{"compound": "Sn2SiGeO8", "space_group": "Immm", "method": "r2SCAN meta-GGA", "electron effective mass [m0]": 0.25}
{"compound": "FeCo", "system": "(010) film, about 12 Å thick ({110} on the underlying cubic axes)", "method": "WC", "work function [eV]": 5.0}
{"compound": "TiSTe", "system": "sulfur-site phosphorus (P_S) in a sheet, under +3% of biaxial strain in its plane, 1 in 12", "method": "PET-OMAD-S (machine-learned potential)", "substitutional energy [eV]": 1.6}
{"compound": "monoclinic Si3GeC2", "space_group": "C2, monoclinic", "method": "DFT (PBE)", "remark": "doubtful: it includes the strain energy of another functional's geometry", "enthalpy of mixing ΔH_mix from the Imm2 end members SiGe and SiC [meV per atom]": 70.30}
{"compound": "monoclinic ReWS4", "space_group": "Cm, monoclinic", "system": "sheet, 2 layers", "method": "DFT-LDA", "D(E) averaged from about 0.2 eV below to about 0.2 eV above E_F [states/eV per atom]": 0.445}
{"compound": "trigonal ZrHfCN", "space_group": "P3m1, trigonal", "method": "DFT (PBE)", "lowest ω_opt(Γ) (< 0 if imaginary) [cm-1]": 156.5}
{"compound": "B20 RuSi(0 0 1) slab", "system": "4.7 Å film", "method": "AM05", "remark": "doubtful: it includes the strain energy of another functional's geometry", "E_surf [J m-2]": 2.3}
{"compound": "cubic In2RuLi", "space_group": "Fm-3m, cubic", "system": "neutral lithium vacancy (V_Li), 32-atom cell", "method": "DFT (PBEsol)", "mean outward NN displacement Δr around the defect [angstrom]": -0.107, "max. displacement of host atoms [angstrom]": 0.107}